Calculated properties

* Ga DB (As_2O back-bonded) near Al2O3/In0.5Ga0.5As(001) with cation termination, 0.5 Å into the In0.5Ga0.5As from interface 2, the lower cation-terminated (001) face of In0.5Ga0.5As against Al2O3, total charge 0, reaction: among the atoms of Ga• + HF, a step that breaks In-As, In-F, Al-O and O-H and forms Ga-F, In-H and Al-F: LC-ωPBE (remark: one path at one site in one model; not checked against measurements) reaction energy from separated reactants to separated products 0.16 eV
* cobalt disilicide (space group Fm-3m), freestanding 3.01-nm-thick (110)-oriented thin film, 16 ML thick: r2SCAN (remark: not checked against measurements) excess energy over the bulk crystal (0 K) 0.101 eV/atom, excess energy per nominal surface area (0 K) 1.94 J/m²
* inward migration of nitrogen at the stepped (321) surface of molybdenum, N at 1.8 at./nm², from its strongest binding site on the surface to its strongest within 2.15 Å below it: BEEF-vdW on rescaled rev-vdW-DF2 geometries overall barrier (without zero-point energy) 2.44 eV
* amorphous multicomponent oxide with In, Ga and Zn cations in a mole ratio of 5:1:3, O atom (bonded to 2 In and 1 Ga; 3.14 Å from the defect) at an O vacancy holding one H (charge +1; as H on metal; the missing O was bonded to 3 In and 1 Zn; nearest metals In at 1.9 Å, In at 2.5 Å, In at 2.5 Å, Zn at 2.6 Å and In at 3.3 Å): r2SCAN (remark: not checked against measurements; a learned potential made the glass; includes a lasting rearrangement of the glass; without the cell's charged background, about 0.2 eV higher per unit of positive charge; with the core hole its sign may differ) initial-state O 1s binding-energy shift (relative to its element's mean in the defect-free film) -0.46 eV, initial-state O 1s binding-energy shift (relative to the same atom without the defect) -0.12 eV
* h-boron nitride (space group P63/mmc), aluminum at an interstitial site (Al_i): DD-RSH-CAM (remark: a lower state may be missing; a further charge may be stable; this method missed its lab check) highest stable charge 3 e, lowest stable charge -1 e
* CH2NH* → CH2* + NH* on Ir(111): harmonic transition-state theory on RPBE//rev-vdW-DF2 log10 of the forward rate constant in s⁻¹ (200 °C) -0.6, log10 of the forward rate constant in s⁻¹ (300 °C) 2.0, log10 of the forward rate constant in s⁻¹ (400 °C) 3.8, log10 of the backward rate constant in s⁻¹ (300 °C, per site at unit coverages) 0.4, log10 of the reaction probability per collision from the gas (300 °C) -8.1
* bare tungsten(110), reaction Hf(NMe2)4 → C8H23HfN4* + H* (by C-H scission; Hf(NMe2)4 = tetrakis(dimethylamido)hafnium) at a full inhibitor layer of benzotriazole (bound by benzotriazole → C6H5N3*; 2.0 per nm²), 1.48 nm² periodic slab, gas held at 10 Pa: transition-state theory on r2SCAN+rVV10 (remark: not checked against measurements; with estimated vibrations) log10 of the prefactor of the reaction from the adsorbed state in s⁻¹ (250 °C) 8.5, log10 of the rate constant of the reaction from the adsorbed state in s⁻¹ (250 °C) 2.3
* Cu(100)-supported Rh5 cluster, minimum-energy configuration found, non-reacted with the surface: RPBE (remark: the same calculation in r2SCAN+rVV10 missed its lab check) binding energy per atom against isolated adatoms (positive if bound) 0.55 eV, energy per atom relative to the bulk metal 0.89 eV, binding energy per atom against free atoms (positive if bound) 4.09 eV, energy to split into adsorbed clusters of 3 and 2 atoms 0.95 eV
* second transition state in the aqueous cleavage of the Ga-O bond of Ga(OH)2(H2O)-OSn(OH)3 (a cluster model of an oxide of In, Ga, Zn or Sn, such as IGZO or ITO) by oxalic acid, 3 further explicit waters, etchant at 1 mol/L, a path on which the metal first binds the new group; at this point: Ga-O forms: B3LYP-D4/C-PCM Ga-O distance (bond to the leaving group) 1.931 Å, magnitude of the imaginary frequency 71 cm-1, Ga-O distance (forming bond) 2.834 Å, angle between the forming bond and the bond to the leaving group 76 degrees
* silicon-I, tin-zinc pair (Sn_Si–Zn_Si), net charge -2 e: r2SCAN (remark: such values missed their lab check; one k-point can split like atoms by about 0.3 eV; the frozen core may make Si's shifts 10 to 20% too large) initial-state Si 2p binding-energy shift from the perfect crystal (mean over 3 atoms 2.9 Å from the defect's centre) -1.25 eV, initial-state Si 2p binding-energy shift from the perfect crystal (mean over 3 atoms 3.2 Å from the defect's centre) -0.76 eV, initial-state Si 2p binding-energy shift from the perfect crystal (mean over 5 atoms 4.0 Å from the defect's centre) -0.61 eV, initial-state Si 2p binding-energy shift from the perfect crystal (mean over 3 atoms 4.7 Å from the defect's centre) -0.65 eV
* hydrogen atom transfer from adsorbed SiHN(C(CH3)(NCH(CH3)2))(CH(CH3)2) to the Co(0001) surface leaving adsorbed SiN(C(CH3)(NCH(CH3)2))(CH(CH3)2): optB88-vdW//rev-vdW-DF2 (remark: not checked against measurements) reaction energy (each species adsorbed separately) -0.34 eV
* gaseous NiCl2(py)⁺, doublet, cation of: dichloro(pyridine)nickel: B2GP-PLYP-D3(BJ)//ωB97X-D3(BJ) (remark: a ground state's spin is unsure) electronic energy of the quartet relative to the doublet 0.11 eV